According to DFT-r2SCAN, silver metagermanate (Ag<sub>2</sub>GeO<sub>3</sub>) (P2<sub>1</sub>2<sub>1</sub>2<sub>1</sub>, orthorhombic) has a high-frequency dielectric constant ε<sub>∞</sub> (r2SCAN) of 5.36.

At the DFT-r2SCAN level, Hg9Cd11Te4S16 (P-4) shows a high-frequency dielectric constant ε<sub>∞</sub> (r2SCAN) of 8.11.

At the DFT-r2SCAN level, In2SeS2 (I41md) shows a high-frequency dielectric constant ε<sub>∞</sub> (r2SCAN) of 4.66.

At the DFT-r2SCAN level, V<sub>2</sub>WO<sub>8</sub> (P-3m1, trigonal) shows a high-frequency dielectric constant ε<sub>∞</sub> (r2SCAN) of 5.29.

At the DFT-r2SCAN level, β-pentalithium aluminate shows a high-frequency dielectric constant ε<sub>∞</sub> (r2SCAN) of 2.66.

According to DFT-r2SCAN, Sc2O2Te (P21/m) has a high-frequency dielectric constant ε<sub>∞</sub> (r2SCAN) of 7.15.

According to DFT-r2SCAN, K<sub>2</sub>SeS<sub>4</sub> (C2, monoclinic) has a high-frequency dielectric constant ε<sub>∞</sub> (r2SCAN) of 3.70.

At the DFT-r2SCAN level, NdAgS2 (R-3m) shows a high-frequency dielectric constant ε<sub>∞</sub> (r2SCAN) of 7.34.

At the DFT-r2SCAN level, WMoSe<sub>2</sub>S<sub>2</sub> (P-6m2, hexagonal) shows a high-frequency dielectric constant ε<sub>∞</sub> (r2SCAN) of 11.81.

At the DFT-r2SCAN level, Na<sub>2</sub>HfMoO<sub>6</sub> (P2<sub>1</sub>/c, monoclinic) shows a high-frequency dielectric constant ε<sub>∞</sub> (r2SCAN) of 5.45.

According to DFT-r2SCAN, Ba<sub>16</sub>Al<sub>8</sub>SnSb<sub>7</sub>S<sub>39</sub>Cl (Cm, monoclinic) has a high-frequency dielectric constant ε<sub>∞</sub> (r2SCAN) of 5.32.

According to DFT-r2SCAN, Cs<sub>2</sub>ThCl<sub>4</sub>F<sub>2</sub> (C2/m, monoclinic) has a high-frequency dielectric constant ε<sub>∞</sub> (r2SCAN) of 2.61.